Simulation summary

Within PBEsol+DMFT, MnFeCo2Ni in Fmm2 is found to have a maximum dynamically screened moment of a d shell in the paramagnetic state of 1.730 μB and a maximum instantaneous local moment of a d shell of 2.569 μB.

Z-phase CrNbN was studied in PBEsol+DMFT, where its maximum dynamically screened moment of a d shell in the paramagnetic state equals 0.113 μB, its maximum instantaneous local moment of a d shell equals 1.917 μB and its quasiparticle mass enhancement factor m*/mb equals 1.223.

Sn2Fe in I4/mcm, tetragonal (+1.5% shear strain between [100] and [001]) was studied in PBEsol+DMFT, where its maximum dynamically screened moment of a d shell in the paramagnetic state equals 1.186 μB, its maximum instantaneous local moment of a d shell equals 2.006 μB and its quasiparticle mass enhancement factor m*/mb equals 3.195.

Within PBEsol+DMFT, CrMo2HfN4 in P3m1, trigonal is found to have a maximum dynamically screened moment of a d shell in the paramagnetic state of 2.005 μB and a maximum instantaneous local moment of a d shell of 2.527 μB.

Ni4MnV5 in P4/mmm, tetragonal was studied in PBEsol+DMFT, where its maximum dynamically screened moment of a d shell in the paramagnetic state equals 1.807 μB, its maximum instantaneous local moment of a d shell equals 2.669 μB and its quasiparticle mass enhancement factor m*/mb equals 2.053.

FeCo2Si in Fm-3m, cubic was studied in PBEsol+DMFT, where its maximum dynamically screened moment of a d shell in the paramagnetic state equals 2.518 μB and its maximum instantaneous local moment of a d shell equals 2.723 μB.

Within PBEsol+DMFT, NiGe2 in C2/m, monoclinic is found to have a maximum dynamically screened moment of a d shell in the paramagnetic state of 0.021 μB, a maximum instantaneous local moment of a d shell of 0.996 μB and a quasiparticle mass enhancement factor m*/mb of 1.114.

Pt2RhNiMg4Sb4 in I222, orthorhombic was studied in PBEsol+DMFT, where its maximum dynamically screened moment of a d shell in the paramagnetic state equals 0.131 μB, its maximum instantaneous local moment of a d shell equals 1.075 μB and its quasiparticle mass enhancement factor m*/mb equals 1.131.